First-principles data

RPA, on RPBE's structures run on (001) Y₂NiAl₄Si₂ surface (I4/mmm) finished: E_ads^RPA(CO) = -0.73 eV
RPA, on RPBE's structures run on (0001) Sr₂PdZn surface (R3m) finished: E_ads^RPA(CO) = -0.38 eV
RPA, on RPBE's structures run on (010) SrMg₃Ga surface (P2₁/m) finished: E_ads^RPA(CO) = -0.74 eV
RPA, on RPBE's structures run on (110) body-centered cubic vanadium surface, sites: 2 finished: E_ads^RPA(CO) = -2.38 eV
RPA, on RPBE's structures run on (0001) RuRh surface (P6̄m2) finished: E_ads^RPA(CO) = -1.59 eV
RPA, on RPBE's structures run on (310) CeMgRu surface (C2/m) finished: E_ads^RPA(CO) = -1.97 eV
RPA, on RPBE's structures run on (111) TiNi₂Rh surface (P4/mmm) finished: E_ads^RPA(CO) = -1.68 eV
RPA, on RPBE's structures run on (001) YZrNi₂ surface (P2₁/m) finished: E_ads^RPA(CO) = -1.92 eV
RPA, on RPBE's structures run on (100) Pd₃Pt₄Zn surface (C2/m) finished: E_ads^RPA(CO) = -1.43 eV
the study of adsorption in the RPA (on RPBE's orbitals and r2SCAN's structures) run on CuAlTe2 (I-42d), (110) surface, sites: 1 finished: E_ads^RPA(CO) = -0.46 eV
RPA, on RPBE's structures run on (111) TmNiC₂ surface (Amm2) finished: E_ads^RPA(CO) = -1.35 eV
RPA, on RPBE's structures run on (312̄) Ti₃Nb₂C₄ surface (C2/m) finished: E_ads^RPA(CO) = -2.26 eV
RPA, on RPBE's structures run on (201) ZrTi₂VC₄ surface (Cmmm), sites: 2 finished: E_ads^RPA(CO) = -0.62 eV
RPA, on RPBE's structures run on (112̄0) Ir₃InGa₂ surface (P3̄m1), sites: 2 finished: E_ads^RPA(CO) = -1.75 eV
RPA, on RPBE's structures run on (001) ZrVGe surface (P4/nmm), sites: 2 finished: E_ads^RPA(CO) = -1.46 eV
RPA, on RPBE's structures run on (001) TiNb₄Mo₃ surface (Pmmm), sites: 2 finished: E_ads^RPA(CO) = -2.75 eV
RPA, on RPBE's structures run on (0001) Ga₂Hf₅N₃ surface (R3̄m) finished: E_ads^RPA(CO) = -2.26 eV
RPA, on RPBE's structures run on CaRh2Ge2 (I4/mmm), (001) surface finished: E_ads^RPA(CO) = -0.38 eV
RPA, on RPBE's structures run on (101) HfTa₂C₃ surface (Immm) finished: E_ads^RPA(CO) = -0.83 eV
RPA, on RPBE's structures run on Rh2Pt (Pnma), (001) surface finished: E_ads^RPA(CO) = -1.60 eV
RPA, on RPBE's structures run on (001) NbNi₃ surface (Pmmn) finished: E_ads^RPA(CO) = -1.11 eV
RPA, on RPBE's structures run on (110) ScZrN₂ surface (P4/mmm) finished: E_ads^RPA(CO) = -0.36 eV
RPA, on RPBE's structures run on ScRh3 (Pm-3m), (111) surface finished: E_ads^RPA(CO) = -1.86 eV
RPA, on RPBE's structures run on (001) Dy₄Ni₃Ir surface (Pmm2) finished: E_ads^RPA(CO) = -1.67 eV
RPA, on RPBE's structures run on (0001) ScHf₂N₃ surface (P3̄m1) finished: E_ads^RPA(CO) = -1.49 eV
the study of adsorption in the RPA (on RPBE's orbitals and r2SCAN+rVV10's structures) run on (110) copper tantalum telluride surface (P4̄3m), sites: 1 finished: E_ads^RPA(CO) = -1.06 eV
RPA, on RPBE's structures run on (0001) ordered Hf₀.₅Zr₀.₅ surface (P6̄m2), sites: 1 finished: E_ads^RPA(CO) = -2.79 eV
RPA, on RPBE's structures run on (001) Mg₃Hf₂In₃ surface (Pmmm) finished: E_ads^RPA(CO) = -2.32 eV
RPA, on RPBE's structures run on HfTi3TaN4 (Cm), (010) surface finished: E_ads^RPA(CO) = -2.77 eV
RPA, on RPBE's structures run on (201) ordered Hf₀.₂₅Ti₀.₇₅C surface (Cmmm), sites: 2 finished: E_ads^RPA(CO) = -0.78 eV
RPA, on RPBE's structures run on (011̄2) AgAu surface (R3̄m) finished: E_ads^RPA(CO) = -0.12 eV
RPA, on RPBE's structures run on Sc5HfN5 (Cm), (021) surface, sites: 2 finished: E_ads^RPA(CO) = -1.83 eV